Crystal	Space group	System	Functional	Remark	Result	measured
CoNiCuAl3	P4mm	-	DFT-HSE06	-	density of states N(E) averaged over approximately EF ± 0.4 eV 0.265 states/eV per atom; spin polarization near the Fermi level -23.44 %; maximum site-projected spin moment 1.201 Bohr magnetons	-
Sc4InSnC2	#187	-	DFT-HSE06	-	density of states N(E) averaged over approximately EF ± 0.2 eV 0.193 states/eV per atom	-
Mg3Ag3Sn	#176	-	r2SCAN+SOC	-	density of states N(E) averaged over approximately EF ± 0.4 eV 0.261 states/eV per atom	-
CrCo2	#63	(001)-oriented surface, 9.8 Å film	DFT-r2SCAN	doubtful	γ_surf 2.02 J/m2	-
Sc2Co2Si	#71	-	PBEsol+DMFT	-	theoretical energy band gap 0.00 eV	-
Li2SiO3	Cmc21	(110) surface, 4.7 Å film	HSE06@PBE	-	ionization potential 6.92 eV	-
LaSeO3F	#11	-	DFT-HSE06	-	minimum distance between any two atoms 1.663 Å	-
Ca2IrZn6	P-3m1	-	DFT-PBEsol	-	formation energy from the elements -0.29 eV per atom	-
LuAuIn	#189	(10-10)-oriented surface, 13.3 Å film	DFT-r2SCAN	-	work function 3.84 eV	-
TiCo3	P63/mmc	(0001) surface, 10.3 Å film	PBEsol+DMFT	-	max. long-lived d moment (PM state) 0.575 Bohr magnetons; max. instantaneous d moment 1.629 Bohr magnetons; m*/m_band 1.857	-
Co5Al6	#12	cobalt-site iron (14-fold site), 1 in 15	optB86b-vdW	doubtful: it includes the strain energy of another functional's geometry	ΔE_sub 0.37 eV	-
plumbic oxide	#62	lead-site cadmium, 12.5% Cd	DFT-PBEsol	-	density of states N(E) averaged over approximately EF ± 0.4 eV 0.792 states/eV per atom	-
BaTiF6	R-3m	(11-20) surface, 11.1 Å film	DFT-r2SCAN	-	ionization potential 9.44 eV	-
MnAuCuAl	F-43m	(110) surface, 8.6 Å film	DFT-r2SCAN	doubtful: it includes the strain energy of another functional's geometry	γ_surf 1.24 J/m2	-
Cd3BeS2Te2	Pm	-	PET-OMAD-S+D3(BJ) (machine-learned potential)	-	volume per atom 25.3 Å3/atom	-
ZrIrCo4	#216	neutral antisite cobalt on the iridium sublattice, 24-atom cell	WC	-	density of states N(E) averaged over approximately EF ± 0.4 eV 1.348 states/eV per atom; spin polarization near the Fermi level -60.35 %; total spin moment ms of the cell 25.05 Bohr magnetons; maximum site-projected spin moment 1.726 Bohr magnetons	-
ordered Hf0.6Zr0.4S1.8Se0.2	#156	neutral zirconium vacancy (site 2 of 2), 45-atom cell, from the pure elements	r2SCAN+D3(BJ)	-	formation enthalpy 7.83 eV	-
W2TiMoTe8	Pmm2	-	rev-vdW-DF2	-	density of states N(E) averaged over approximately EF ± 0.4 eV 0.449 states/eV per atom	-
trigonal GST147	-	antimony-site copper (site 2 of 2), 1 in 12	DFT (LDA)	-	theoretical widest band gap in the vicinity of the Fermi level 0.444 eV; theoretical HOMO-LUMO gap 0.000 eV	GeSb4Te7 (amorphous): optical gap 0.5 eV (film, optical transmission)
Cu7GaSi2	#139	(100)-oriented surface, 4.0 Å film	DFT (LDA)	doubtful	work function 4.87 eV	-
MgLuAlO4	#160	-	HISS	-	average electron effective mass 0.41 m0	-
PdCoGe	#189	neutral germanium vacancy (next to 3 Co, 2 Ge and 6 Pd), 27-atom cell, from the pure elements	DFT-HSE06	not the ground state; doubtful: it includes the strain energy of another functional's geometry	formation enthalpy 0.05 eV	-
Rh2AsSb	P21/c	(001) surface, 11.5 Å film	r2SCAN+SOC	doubtful: it includes the strain energy of another functional's geometry	γ_surf 1.45 J/m2	-
Ti2TaRu4Al	R3m	-	GAM	-	density of states N(E) averaged over approximately EF ± 0.4 eV 0.181 states/eV per atom	-